PET-OMat-S (machine-learned potential) predicts that the Ag-Cu-Sn compound AgCuSn₂ (P-3m1, No. 164) has an elastic constant C44 of 24.09 GPa, an isotropic Poisson ratio (VRH) of 0.366, a polycrystalline P-wave velocity of 3.246 km/s, a polycrystalline shear wave velocity of 1.492 km/s and a Debye temperature (elastic) of 179.3 K.

PET-OMAD-S (machine-learned potential) gives the tin lead germanide SnPb₅Ge₆ (P-4m2, No. 115) an elastic constant C44 of 19.83 GPa.

Experiment gives TaC (Fm-3m) a C44 of 153 GPa (B1, single crystal, ultrasonics), a Poisson's ratio of 0.24 (face centered cubic) and a Debye temperature of 573 K (from elastic constants, per gram-atom of alloy). DFT-LDA predicts that B1 TaC has an elastic constant C44 of 188.4 GPa, an isotropic Poisson ratio (VRH) of 0.228, a polycrystalline P-wave velocity of 6.752 km/s, a polycrystalline shear wave velocity of 4.007 km/s and a Debye temperature (elastic) of 598.4 K.

PET-MAD-S 1.6 (machine-learned potential) gives the hafnium niobium carbide HfNbC₂ (P4/mmm, No. 123) an elastic constant C44 of 138.5 GPa, an isotropic Poisson ratio (VRH) of 0.215, a polycrystalline P-wave velocity of 6.834 km/s, a polycrystalline shear wave velocity of 4.119 km/s and a Debye temperature (elastic) of 596.3 K.

EAM (force field) predicts that the Ni-Ag compound NiAg (R-3m, No. 166) has an elastic constant C44 of 33.41 GPa, an isotropic Poisson ratio (VRH) of 0.367, a polycrystalline P-wave velocity of 4.309 km/s, a polycrystalline shear wave velocity of 1.974 km/s and a Debye temperature (elastic) of 271.2 K.

SevenNet-0 (machine-learned potential) predicts that Ag2TaNbO6 (R3) has an elastic constant C44 of 14.68 GPa, an isotropic Poisson ratio (VRH) of 0.426, a polycrystalline P-wave velocity of 4.416 km/s, a polycrystalline shear wave velocity of 1.582 km/s and a Debye temperature (elastic) of 229.3 K.

optB88-vdW predicts that B2 TiRu has an elastic constant C44 of 85.61 GPa.

PET-OMAD-S (machine-learned potential) gives the Au-In-Sn compound Au₂In₃Sn (R3m, No. 160) an elastic constant C44 of 12.36 GPa.

PET-MAD-S 1.6 (machine-learned potential) gives ZrSiC₂ (P3m1, No. 156) (remark: doubtful: the cell is unstable against strain in DFT) an elastic constant C44 of 52.32 GPa, an isotropic Poisson ratio (VRH) of 0.286, a polycrystalline P-wave velocity of 7.853 km/s, a polycrystalline shear wave velocity of 4.298 km/s and a Debye temperature (elastic) of 601.1 K.

MACE-MPA-0 (machine-learned potential) predicts that Sc₂O₂Se (I4/mmm, No. 139) has an elastic constant C44 of 4.14 GPa.

GFN1-xTB (tight binding) gives ordered Si₀.₅Sn₀.₅ (P3m1, No. 156) an elastic constant C44 of 16.99 GPa, an isotropic Poisson ratio (VRH) of 0.331, an empirically estimated Vickers hardness of 2.941 GPa, a polycrystalline P-wave velocity of 4.149 km/s, a polycrystalline shear wave velocity of 2.086 km/s and a Debye temperature (elastic) of 231.5 K.

PET-OMat-S (machine-learned potential) predicts that the Sc-Ag-Sn compound Sc₂Ag₂Sn (P4/mbm, No. 127) has an elastic constant C44 of 45.54 GPa, an isotropic Poisson ratio (VRH) of 0.306, a polycrystalline P-wave velocity of 4.295 km/s, a polycrystalline shear wave velocity of 2.271 km/s and a Debye temperature (elastic) of 273.9 K.

PET-OMAD-S (machine-learned potential) gives the sodium mercury chloride Na₂HgCl₃ (P-3m1, No. 164) an elastic constant C44 of 10.62 GPa.

MACE-MPA-0 (machine-learned potential) gives the Mn-Fe compound MnFe₂ (P-3m1, No. 164) an elastic constant C44 of 67.57 GPa, an isotropic Poisson ratio (VRH) of 0.220, a polycrystalline P-wave velocity of 5.123 km/s, a polycrystalline shear wave velocity of 3.068 km/s and a Debye temperature (elastic) of 453.4 K.

PET-OMAD-S (machine-learned potential) gives Hf₂Si₂PBr (P4mm, No. 99) (same cell size and shape as Hf₂Si₂PCl) an elastic constant C44 of 103.6 GPa.

SevenNet-0 (machine-learned potential) predicts that ordered Ge₀.₂₅Si₀.₇₅ (R3m, No. 160) has an elastic constant C44 of 36.51 GPa.

SevenNet-0 (machine-learned potential) gives the lanthanum molybdenum iron silicide La₂MoFeSi₂ (P-4m2, No. 115) an elastic constant C44 of 22.60 GPa, an isotropic Poisson ratio (VRH) of 0.337, a polycrystalline P-wave velocity of 3.987 km/s, a polycrystalline shear wave velocity of 1.978 km/s and a Debye temperature (elastic) of 237.5 K.

MACE-MPA-0 (machine-learned potential) gives Ta2Ru2Ni3Si8 (R3m) an elastic constant C44 of 37.60 GPa.

PET-OMat-S (machine-learned potential) gives the W-Ni-Cu-Al compound WNiCuAl (P4mm, No. 99) an elastic constant C44 of 141.1 GPa, an isotropic Poisson ratio (VRH) of 0.303, a polycrystalline P-wave velocity of 5.263 km/s, a polycrystalline shear wave velocity of 2.796 km/s and a Debye temperature (elastic) of 395.5 K.

PET-OMat-S (machine-learned potential) gives Zn6SSe2Te3 (P3m1) an elastic constant C44 of 20.58 GPa, an isotropic Poisson ratio (VRH) of 0.292, a polycrystalline P-wave velocity of 3.954 km/s, a polycrystalline shear wave velocity of 2.142 km/s and a Debye temperature (elastic) of 240.3 K.

SevenNet-0 (machine-learned potential) gives SmYO₂F₂ (R3m, No. 160) an elastic constant C44 of 64.41 GPa, an isotropic Poisson ratio (VRH) of 0.298, a polycrystalline P-wave velocity of 5.630 km/s, a polycrystalline shear wave velocity of 3.021 km/s and a Debye temperature (elastic) of 416.4 K.

MACE-MPA-0 (machine-learned potential) gives BaPbSn2O6 (P4/mmm) an elastic constant C44 of 77.47 GPa, an isotropic Poisson ratio (VRH) of 0.258, a polycrystalline P-wave velocity of 5.554 km/s, a polycrystalline shear wave velocity of 3.171 km/s and a Debye temperature (elastic) of 431.9 K.

PET-OMat-S (machine-learned potential) predicts that the chromium iron oxide CrFe₃O₆ (R3, No. 146) has an elastic constant C44 of 91.64 GPa, an isotropic Poisson ratio (VRH) of 0.297, a polycrystalline P-wave velocity of 7.867 km/s, a polycrystalline shear wave velocity of 4.223 km/s and a Debye temperature (elastic) of 640.8 K.

MACE-MPA-0 (machine-learned potential) gives CoCu2 (P-3m1) an elastic constant C44 of 54.87 GPa, an isotropic Poisson ratio (VRH) of 0.307, a polycrystalline P-wave velocity of 5.167 km/s, a polycrystalline shear wave velocity of 2.726 km/s and a Debye temperature (elastic) of 401.4 K.

As measured, CoSi2 (Fm-3m) has a C44 of 84 GPa (single crystal, 298 K, ultrasonic) and a Debye temperature of 510 K. DFT (PBE) predicts that fluorite-type CoSi₂ (Fm-3m, No. 225) has an elastic constant C44 of 84.84 GPa, an isotropic Poisson ratio (VRH) of 0.339, a polycrystalline P-wave velocity of 7.329 km/s, a polycrystalline shear wave velocity of 3.615 km/s and a Debye temperature (elastic) of 515.0 K.

SevenNet-l3i5 (machine-learned potential) gives the Ti-Mn-Ir compound Ti₂MnIr (P4/mmm, No. 123) an elastic constant C44 of 61.99 GPa, an isotropic Poisson ratio (VRH) of 0.360, a polycrystalline P-wave velocity of 4.900 km/s, a polycrystalline shear wave velocity of 2.290 km/s and a Debye temperature (elastic) of 315.1 K.

MACE-MPA-0 (machine-learned potential) gives PbCO₄ (P4/nbm, No. 125) an elastic constant C44 of 16.16 GPa.

PET-OMat-S (machine-learned potential) gives the zirconium titanium niobium nitride ZrTi₃NbN₅ (I4mm, No. 107) an elastic constant C44 of 109.8 GPa, an isotropic Poisson ratio (VRH) of 0.282, a polycrystalline P-wave velocity of 8.454 km/s, a polycrystalline shear wave velocity of 4.659 km/s and a Debye temperature (elastic) of 705.5 K.

SevenNet-l3i5 (machine-learned potential) predicts that MgZnSe2 (R3m) has an elastic constant C44 of 14.10 GPa.

MACE-MPA-0 (machine-learned potential) predicts that the hafnium niobium oxide HfNbO₄ (R-3m, No. 166) has an elastic constant C44 of 154.7 GPa, an isotropic Poisson ratio (VRH) of 0.345, a polycrystalline P-wave velocity of 6.806 km/s, a polycrystalline shear wave velocity of 3.310 km/s and a Debye temperature (elastic) of 501.4 K.

PET-OMAD-S (machine-learned potential) predicts that the indium gallium aluminum arsenide In₂Ga₂Al₃As₇ (I-4m2, No. 119) has an elastic constant C44 of 40.63 GPa, an isotropic Poisson ratio (VRH) of 0.285, an empirically estimated Vickers hardness of 4.711 GPa, a polycrystalline P-wave velocity of 4.668 km/s, a polycrystalline shear wave velocity of 2.560 km/s and a Debye temperature (elastic) of 293.5 K.

PET-OMat-S (machine-learned potential) gives ordered MgS₀.₃₇₅Se₀.₃₇₅Te₀.₂₅ (P3m1, No. 156) an elastic constant C44 of 13.42 GPa.